Calculated properties

RbTiSe2 (C2/c) by SevenNet-0 (machine-learned potential) (remark: without LO-TO splitting) -> highest zone-center phonon frequency 316 cm-1
IrNi3 (P4/mmm) by PET-OMat-S (machine-learned potential) -> lowest optical phonon at the zone centre (negative if imaginary) 119.7 cm⁻¹
NaBa2RuO6 (Fm-3m), (110) slab, 8.7 Å thick by r²SCAN+rVV10 (remark: doubtful: it includes the strain energy of another functional's geometry) -> surface energy 0.90 J/m2
MgRh3B (Pm-3m) by mBEEF -> density of states within about 0.4 eV of the Fermi level 0.682 states/eV per atom
Zr6Ni2Si5Ge (P1), far pair by CHGNet 0.3.0 (machine-learned potential) -> interaction energy of the pair (negative for attraction) -0.011 eV
YZrZn2 (P4/mmm), (110) slab, 9.6 Å thick by HSE06 -> computed band gap 0.00 eV
La2Co2O5 (C2/c) by PBEsol -> density of states within about 0.4 eV of the Fermi level 0.632 states/eV per atom, spin polarisation near the Fermi level -74.38 %, largest spin moment on one atom 1.825 μB
Ag2HgBr2I2 (P2), neutral vacancy on the Br sublattice, 28-atom supercell by DSH (remark: doubtful) -> computed widest gap near the Fermi level 0.910 eV, net spin moment of the cell 1 μB, largest spin moment on one atom 0.244 μB
La2Rh2Bi (P4/mbm) by PET-OMAD-S (machine-learned potential) -> bulk modulus 86 GPa
La3Al2Ga2 (Immm) by r²SCAN -> formation energy -0.60 eV/atom
ZnGa2Se2S2 (P-42m) by r²SCAN0 -> computed band gap 3.42 eV
Al3GaSb2As2 (Cmm2) by r²SCAN -> mean distance from As to its 4 nearest neighbours 2.503 Å